First-principles data

## Lu2SSe2 (space group #71)
DFT-LDA results
transverse wave speed c_T in a polycrystalline solid: 2.146 km s⁻¹
Debye temperature (elastic): 245.3 K